DFT results

GGA-PBEsol run on Sc5Hf2N7 (space group Immm) finished: incompressibility = 234 GPa
r2SCAN+rVV10 run on cubic In2PdIr (space group Fm-3m, No. 225) finished: mean atomic volume = 16.9 Å³/atom
r²SCAN run on Ho2Pt (space group Pnma), (011) surface finished: E_vac − E_F = 2.90 eV
HSE run on normal spinel magnesium orthostannate (space group Fd-3m, No. 227) finished: theoretical energy band gap = 3.83 eV
HSE run on triclinic Al2Fe3Si3 (space group P-1, No. 2), temperature: 300 finished: largest principal value of the lattice thermal conductivity tensor at 300 K (HSE06, phonon BTE) = 15.30 W/m-K, HSE06-BTE average κ_lat at 300 K with no isotope scattering = 13.96 W/m-K, Γ_4ph/Γ_total of heat-carrying modes (300 K, BTE, HSE06) = 3.2 %, Λ at κ_cum/κ_L = 0.5 (HSE06 phonon BTE, 300 K) = 55.7 nm, lattice thermal conductivity along the a axis at 300 K from the Boltzmann transport equation with HSE06 = 13.20 W/m-K, κ_L along b at 300 K (BTE, HSE06) = 14.42 W/m-K
r²SCAN run on hexagonal Ti2SeS (space group P-6m2, No. 187) finished: formation enthalpy = -1.46 eV per atom
rev-vdW-DF2 run on hexagonal Hf2S (dihafnium sulfide) (space group P63/mmc, No. 194) finished: theoretical energy band gap = 0.00 eV
r²SCAN run on tetragonal NbZrN (space group P4/mmm, No. 123) finished: mean atomic volume = 14.2 Å³/atom
r²SCAN run on cubic GaHfRu2 (space group Fm-3m, No. 225) finished: magnetization M = 0.00 μ_B/atom
r²SCAN run on orthorhombic Sn4CuPr2 (space group Pnma, No. 62) finished: ρ_calc = 7.51 g/cc, signed distance to the hull of all other phases (positive above) = -19 meV/atom, D(E_F) = 0.33 per eV per atom
AMSET without the carriers' screening of phonons (r2SCAN's bands fitted to HSE06's, with spin-orbit coupling) run on rhombohedral CaSb2Te4 (space group R-3m, No. 166) finished: μ_n at 600 K from AMSET = 67 cm2/V·s, maximum n-type power factor at 600 K (AMSET) = 4.2 μW/(cm K²), AMSET thermopower at n = 10¹⁹ cm⁻³ and T = 600 K = -210 μV/K, peak n-type ZT at 600 K with an assumed lattice thermal conductivity = 0.21, AMSET electron mobility along the second-best axis at 600 K = 95 cm2/V·s, electron POP scattering rate at 600 K (undoped crystal) = 96.6 per ps
r²SCAN run on rhombohedral aluminium fluoride finished: average sound velocity v_m = 4.96 km/s, highest acoustic velocity v_max over all propagation directions = 8.11 km/s, minimum sound velocity over all directions = 3.82 km/s, polycrystalline acoustic impedance = 21.3 MRayl, Cahill minimum thermal conductivity κ_min at 300 K = 1.43 W/m-K